First-principles data

With RPBE, we obtain for the CoFe3(100) surface (space group P4/mmm, No. 123) an E_ads(O) from RPBE of -0.65 eV.

Calculations on Ga2SbSc5 (space group Cmcm, No. 63) (slab: large) with RPBE yield an E_ads(O) from RPBE of -3.423 eV.

Calculations on the (11-20) surface of ZrFe3Ge2 (space group P63/mmc) (slab: large) with RPBE yield an E_ads(O) from RPBE of -1.51 eV.

Calculations on the (0001) surface of Ca2Al3Si (space group R-3m) with RPBE yield an E_ads(O) from RPBE of -1.536 eV.

With RPBE, we obtain for the CuNbSi(111) surface (space group P4/nmm, No. 129) an E_ads(O) from RPBE of -0.788 eV.

With RPBE, we obtain for the GeHfRh(11-21) surface (space group P-62m, No. 189) an E_ads(O) from RPBE of -1.74 eV.

With RPBE, we obtain for the Pt7Si2Sn(001) surface (space group I4/mmm, No. 139) an E_ads(O) from RPBE of 1.23 eV, an E_ads(C) from RPBE of 1.98 eV and a RPBE adsorption energy difference E_ads(C) − E_ads(O) of 0.755 eV.

Calculations on the (111) surface of FeCoSi2 (space group P21) (slab: large) with RPBE yield an E_ads(O) from RPBE of -0.555 eV.